Calculated properties

thermal ALD TaN grown on N-terminated (101̄1) ε-TaN with TaI₅ and NH₃ dosed in that order, doses: 10 Pa for 2 s then 100 Pa for 10 s, with 5 s purges by a mean-field microkinetic model on optB88-vdW//rev-vdW-DF2 (worse than guessing on published processes) (remark: this model missed its lab check; the model lacks some of a nitride's states, so a lack of growth may be false; no growth of TaN; that may be false, as this functional puts deposition too far uphill; the outcome rests on a by-product's vapour pressure, which is very unsure) => net N growth per cycle (200 °C) 0.00 atoms/nm², net Ta growth per cycle (200 °C) 0.00 atoms/nm²
thermal ALD of TiN on N/Ti-terminated TiN(100) from Ti(CH3)Cl3, then (CH3)3CNH2, doses: 10 Pa for 2 s then 100 Pa for 10 s, with 5 s purges by a mean-field microkinetic model on RPBE//rev-vdW-DF2 (worse than guessing on published processes) (remark: this model missed its lab check; the model lacks some of a nitride's states, so a lack of growth may be false; growth from the precursor alone may be false; the model has no sink for the precursor's carbon, so any that stays limits growth; no growth of TiN; that may be false, as this functional puts deposition too far uphill) => net N growth per cycle (100 °C) 0.00 atoms/nm², net Ti growth per cycle (100 °C) 0.00 atoms/nm², net N growth per cycle (400 °C) 0.00 atoms/nm², net Ti growth per cycle (400 °C) 0.046 atoms/nm²